{"compound": "tetragonal ordered In0.5Ga0.25Al0.25N", "space_group": "P-42m", "method": "DFT-HSE06", "calculated smallest direct gap [eV]": 1.892}
{"compound": "cubic ZrV3", "space_group": "Fm-3m", "system": "in the TiV3 lattice", "method": "DFT-PBEsol", "density of states within about 0.2 eV of the Fermi level [states/eV per atom]": 1.560, "mean Fermi velocity [10⁵ m/s]": 3.694, "Drude plasma energy (mean over directions) [eV]": 6.787, "resistivity times mean free path, ρλ (mean over directions) [10⁻¹⁶ Ω m²]": 4.609}
{"compound": "tetragonal CaHfCu2", "space_group": "P4/mmm", "method": "DFT-HSE06", "lowest optical phonon at the zone centre (negative if imaginary) [cm⁻¹]": 96.57}
{"compound": "tetragonal ordered YSb0.5As0.5", "space_group": "P4/mmm", "method": "DFT-r2SCAN", "density [g/cm³]": 5.678, "mean distance to the nearest neighbour [Å]": 3.013, "mean distance from Sb to its 6 nearest neighbours [Å]": 3.014, "mean distance from As to its 6 nearest neighbours [Å]": 3.014}